DFT results

Crystal; Space group; System; Functional; Lowest optical phonon at the zone centre (negative if imaginary) [cm⁻¹]
ordered In0.5Al0.5Sb; No. 115; [100] axis strained uniaxially by -1%; PET-MAD-S 1.6 (machine-learned potential); 47.61
Al3AsSb2; No. 156; under biaxial strain of -3% in the (11-20) plane; DFT-LDA; 42.38